{"compound": "CoCsNi2O6", "space_group": "#162", "system": "temperature: 600, bands: hse06, carriers: electrons, doping: 19", "method": "strained cells' levels (r²SCAN, without spin-orbit coupling)", "deformation potential Ξ of the conduction band [eV]": 2.4}
{"compound": "Fe2O5V", "space_group": "#15", "method": "derived from displacements and Berry phases for the dielectric response (r²SCAN+U)", "average frequency of the IR-active modes [cm^-1]": 249}
{"compound": "Cd2HgZn2", "space_group": "#166", "method": "G0W0@r²SCAN", "excited-electron lifetime at 2 eV from one-shot GW [fs]": 13.7, "electron inelastic mean free path λ at 2 eV in the G0W0 approximation [nm]": 19.7, "electron inelastic mean free path λ at 5 eV in the G0W0 approximation [nm]": 4.5, "G0W0 quasiparticle lifetime of holes 2 eV below the Fermi level [fs]": 12.4, "hot-hole inelastic mean free path λh at 2 eV from one-shot GW [nm]": 16.2}
{"compound": "MoNOF7", "space_group": "P-1", "method": "r²SCAN+rVV10", "density [g/cm^3]": 3.45, "energy relative to competing phases [meV/atom]": -23, "cohesive energy Ec [eV/atom]": 4.05}
{"compound": "La4O27Ti2W7", "space_group": "#150", "system": "wavelength: 633, thickness: 10", "method": "r²SCAN, for the best-conducting or the mean polarisation", "first plasmon energy Ep (best-conducting or mean polarisation) [eV]": 2.23}
{"compound": "AsGaSe", "space_group": "#166", "method": "r²SCAN+rVV10", "bulk modulus [GPa]": 30}
{"compound": "ThOSe", "space_group": "P4/nmm", "method": "DFT (r2SCAN)", "electronic part of the relative permittivity at the r²SCAN level": 7.54}
{"compound": "aluminum nitride", "space_group": "#31", "experiment": "AlN (P63mc): density = 3.255 g/cm³ (ceramic, 98-99.8% purity), cohesive energy = 5.76 eV per atom (heats of formation)", "method": "DFT (r2SCAN)", "density [g/cm^3]": 3.22, "energy relative to competing phases [meV/atom]": 27, "cohesive energy Ec [eV/atom]": 5.79}
{"compound": "PbPtS", "space_group": "#198", "method": "DFT (r2SCAN)", "net magnetic moment μ [Bohr magnetons per atom]": 0.0}
{"compound": "KSbSn", "space_group": "#186", "system": "temperature: 600, bands: hse06, carriers: electrons, doping: 19", "method": "AMSET without the carriers' screening of phonons (r²SCAN's bands fitted to HSE06's, with spin-orbit coupling)", "thermoelectric power from AMSET for 10¹⁹ electrons/cm³ at 600 K [uV/K]": -380, "maximum n-type power factor at 600 K (AMSET) [μW/(cm K²)]": 44.7, "(S²σ)_max along the best-performing axis (n-type, T = 600 K, AMSET) [μW/(cm K²)]": 54.1, "AMSET peak σS² along the most favourable axis divided by σS² along the least favourable axis at equal n-type doping and 600 K": 2.1}
{"compound": "ZnSn4Te5", "space_group": "P3m1", "method": "r²SCAN+rVV10", "net magnetic moment μ [Bohr magnetons per atom]": 0.0}
{"compound": "AlBe2N4P", "space_group": "#7", "method": "hybrid DFT (HSE06)", "formation energy per atom [eV/atom]": -1.2}
{"compound": "cristobalite-type BAsO4", "space_group": "I-4", "system": "(112) surface", "method": "DFT (r2SCAN)", "surface energy σ [J/m²]": 0.8}
{"compound": "Lu2PdSi3", "space_group": "#20", "method": "DFT (r2SCAN)", "V/N [Å^3/atom]": 18}
{"compound": "SrPbIn4I8", "space_group": "I-4", "method": "r²SCAN+rVV10", "net magnetic moment μ [Bohr magnetons per atom]": 0.0}
{"compound": "AuBiO2", "space_group": "#11", "system": "gap: HSE06", "method": "Meep, on r²SCAN with the gap of HSE06", "two-pitch best-focus delta of the mask [nm]": 6.6, "contrast for dense lines and spaces on the mask [%]": 99.1}